Computed values

Crystal & Symmetry & Case & Theory & Remark & Result & expt. \\
\hline
ScTaO$_{4}$ & P$\bar{4}$m2 & - & r²SCAN & - & a-axis lattice constant 3.489 Å; c-axis lattice parameter 5.183 Å; density 7.632 g/cm3; average distance from each atom to its closest neighbor 2.010 Å & - \\
ordered MnSe$_{0.5}$Te$_{0.5}$ & Cm & - & GGA-PBEsol & - & CBM effective mass 1.62 m_0 & - \\
Mg4SiGe & R-3m & +0.8% biaxial strain in the (0001) plane & GGA-PBE & - & strain energy 1.021 meV per atom; average of the two in-plane principal stresses (tension taken as positive) 0.962 GPa & - \\
ordered Zr$_{0.5}$Ti$_{0.5}$O$_{2}$ & I$\bar{4}$m2 & -3% (001) biaxial strain, out-of-plane dimension fixed & DFT-LDA & - & strain energy 38.83 meV per atom; average of the two in-plane principal stresses (tension taken as positive) -17.28 GPa & - \\
BaMnAsBi & I-4m2 & on the lattice of BaMnSbBi & GGA-PBE & without LO-TO splitting & maximum zone-center phonon frequency (no LO-TO splitting) 182 cm⁻¹ & - \\
BiTaTe4 & Pmn21 & - & PBE+D3(BJ) & - & a-axis lattice constant 3.863 Å; b lattice parameter 7.461 Å; c-axis lattice parameter 12.69 Å; density 8.174 g/cm3; average distance from each atom to its closest neighbor 2.823 Å; min. Te–1NN distance 2.708 Å & - \\
NaEuTl$_{2}$ & P4/mmm & - & GGA-PBE & - & DOS at E$_{F}$ 0.848 states/eV per atom; highest spin moment of any atom 6.609 μB & - \\
Fe$_{2}$P & P$\bar{6}$2m & - & GGA-PBEsol & - & density 7.377 g/cm3; average distance from each atom to its closest neighbor 2.229 Å; a-axis lattice constant 5.716 Å; c-axis lattice parameter 3.405 Å; average Fe-site bond length (first coordination sphere) 2.462 Å & density 6.8 g/cm³ (hexagonal, 298 K), a = 5.864, c = 3.456 Å (Fe2P type) \\